Formula	Space group	System	Functional	Remark	Result
Nb2WSi2	P4/mbm, #127	(100) facet, 9.8 Å film	BEEF-vdW	doubtful: it includes the strain energy of another functional's geometry	surface energy 2.5 J/m²
Zr2TiNb3N6	P3m1, #156	S substituting for N (site 3 of 6), 1 in 24	r2SCAN	-	density of states within about 0.4 eV of the Fermi level 0.344 states/eV per atom